First-principles data

Formula	Space group	System	experiment	Theory	Remark	Calculated energy band gap [eV]
Na2Ga2O2SSe	Pm	-2% biaxial strain in the (001) plane	-	evGW0@r2SCAN	-	4.50
RhTeY	F-43m	-	-	DFT-PBEsol	-	0.36
Al3AsP2	P3m1	-	-	DFT-HSE06	-	2.05
wurtzite InN	P63mc	+1.5% uniaxial strain along [1-100]	unstrained InN (P63mc): band gap = 0.67 eV (direct)	DFT-HSE06	-	0.65
Fe2MgY3	P4/mmm	-	-	PBEsol+DMFT	-	0.00
In2Al3P5	I-4m2	at 2 GPa	-	SCAN	-	1.64
F3Pd	R-3c	sheared by +5.4% between the [1-100] and [11-20] axes	-	DFT-HSE06	-	0.00
S2SeTeZr2	Cm	-	-	DFT (LDA)	-	0.24
Au2NiZn	Fm-3m	-	-	mBEEF	-	0.00
Ruddlesden-Popper Ba2O4Zr	I4/mmm	(001) biaxial strain, ε_∥ = -4.5%, ε_⊥ = 0	-	RS-DDH+SOC	-	5.41
Al2Co3Si	P4/mmm	-	-	BEEF-vdW	-	0.00
MgScPtAu	F-43m	on the lattice of MgScPtCu	-	r2SCAN+rVV10	-	0.00
O1-NiO2	P-3m1	+1.5% uniaxial strain parallel to [1-100]	-	DSH	-	2.39
CGeNbTi	P-6m2	-	-	DFT-HSE06	-	0.00
Ca2MnO6Se	I4/m	-	-	DFT-r2SCAN	not the ground state; doubtful: the gap is so narrow that the bands may be crossed or inverted	0.12
Zr4Se3S5	Cm	-	-	HSE06+D3(BJ)	-	1.09